First-principles data

[optB88-vdW//r²SCAN+rVV10] amorphous SiO2 surface bearing 4.1 OH groups per nm², H2 adsorbed on a full inhibitor layer of benzotriazole (bound by benzotriazole + OH* → C6H4N3* + H2O; 2.1 per nm²), 1.45 nm² cell (remark: r2SCAN+rVV10 missed its lab check on layers' densities and losses; one patch of a glass that a learned potential made; the slab has a lower form): molecular adsorption energy (negative if bound) = -0.13 eV
[r²SCAN+rVV10] clean tungsten (110) surface, bis(cyclopentadienyl)dimethylhafnium adsorbed on a full inhibitor layer of acetylacetone (enol) (bound by Hacac → C5H7O2* + ½ H2; 2.7 per nm²), 1.48 nm² cell (remark: not checked against measurements): molecular adsorption energy (negative if bound) = -0.68 eV